Calculated properties

At the DFT-PBEsol level, Mn$_{2}$SnSe$_{4}$ (No. 10) (remark: doubtful: it relaxed to a cell whose proportions differ from the given one's by over 8%) shows a lowest optical phonon frequency at Γ (imaginary shown as negative) of 59.78 cm⁻¹.
According to DFT-PBEsol, InAlAsBi (P-4m2) has a lowest optical phonon frequency at Γ (imaginary shown as negative) of 24.39 cm⁻¹, a mean κ$_{lat}$ (T = 300 K) of 4.260 W m-1 K-1, a lattice thermal conductivity perpendicular to the c axis at 300 K of 5.275 W m-1 K-1 and a mean phonon thermal conductivity κ$_{ph}$ at 300 K, excluding phonon-isotope scattering of 4.262 W m-1 K-1.